RPBE run on Co at the Σ3 (111)[1-10] symmetric tilt grain boundary in bcc W, one solute atom per 0.70 nm² (remark: only its sign in r2SCAN was checked against measurements) finished: change in ideal work of separation per segregant atom, Rice-Wang thermodynamic model, segregant at its most favourable site on either fracture surface (negative if embrittling) = 0.31 eV
B3LYP-D4/C-PCM run on the first transition state in the aqueous cleavage of the Si-B bond of SiH2(OH)-BH3⁻ (a cluster model of boron-doped silicon) by F⁻, 3 further explicit waters, etchant at 1 mol/L, direct path with no adduct; at this point: H transfer (remark: continuum solvation is poor at so high a charge) finished: Si–B(leaving group) distance = 2.021 Å, magnitude of the imaginary wavenumber = 575 cm⁻¹
ωB97X-D3(BJ) run on gaseous Al(NMe2)⁺, doublet, cation of: (dimethylamido)aluminium finished: ZPVE = 2.163 eV
LAK with a full core hole on r2SCAN geometries run on low-density amorphous InGaZnO4 (4.75 g/cm³), O atom (neighbours Zn at 1.85 Å (which has 3 O), Ga at 1.90 Å (4 O), In at 2.12 Å (3 O); 2.68 Å from the defect) at an O vacancy (charge 0; the missing O was bonded to 2 In and 1 Zn; nearest metals In at 2.1 Å, In at 2.2 Å, Zn at 2.5 Å, Zn at 2.8 Å and Zn at 3.6 Å), 1 eV broadening, energy scale calibrated to ZnO's measured peak (remark: such values missed their lab check; a learned potential made the glass) finished: oxygen K-edge XAS onset (0.25 Mb cross-section threshold) = 531.36 eV, O K-edge absorption centroid position in the 528–548 eV window = 538.45 eV, energy position of peak 1 of 3 in the O K-edge X-ray absorption near-edge structure = 534.6 eV, absorption peak position E_peak at the O K edge (peak 2 of 3) = 537.9 eV, energy of the 3rd of 3 peaks in the O K-edge XAS spectrum = 547.2 eV
r2SCAN+rVV10 run on amorphous Al2O3, reaction Al-O + HBr → Al-Br + H-O of one molecule with one Al-O bond, at one 1.91 Å bond picked as typical, with the attacked Al bonded to 5 O, and the leaving O to 4 Al at angles of 91°, 92° and 156° to the bond (remark: this method missed its lab check on reaction energies; a learned potential made the glass; other bonds change too; the search is unsure in glasses with a metal; the molecule falls apart with no barrier; the attacked bond doesn't fully break) finished: energy of reaction from the separated gas molecule and glass, negative when energetically favored = 3.04 eV
RPBE//r2SCAN+rVV10 run on rearranged form of amorphous Si3N4 with NH2 and NH, after adsorbing 3.4 HF per nm², reaction HF(g) → HF(surface, split or whole), 1.16 nm² cell (remark: not checked against measurements; a rebuilt layer, which a real surface needn't reach; its edge-sharing tetrahedra may be unusually reactive; one patch of a glass that a learned potential made) finished: mean ΔE_rxn from zero up to this coverage = -1.68 eV, mean differential reaction energy over the coverage step from 1.7 per nm² to this coverage = -1.06 eV
r2SCAN + a Boltzmann size-effect model run on D022 HfGa3, (101) top surface, current along [010], single crystal with fully diffuse surfaces (remark: not checked against measurements; its bulk resistivity comes from a calculation that missed its lab check) finished: square-wire resistivity at 295 K and 5 nm linewidth = 46.2 μΩ·cm, square-wire resistivity at 295 K and 10 nm linewidth = 28.4 μΩ·cm, square-wire resistivity at 295 K and 20 nm linewidth = 19.3 μΩ·cm
ωB97X-D3(BJ) run on gaseous Ta(NtBu)H⁺, doublet, cation of: (tert-butylimido)hydridotantalum finished: Hirshfeld partial charge on tantalum = 1.01 e, Hirshfeld charge q(NtBu) = 0.05 e, Hirshfeld charge of the lone H atom attached to the central Ta atom = -0.07 e, Hirshfeld spin population on the Ta atom = 1.03, NtBu spin population (Hirshfeld) = -0.03, Hirshfeld spin on the terminal H bound directly to the central Ta = 0.00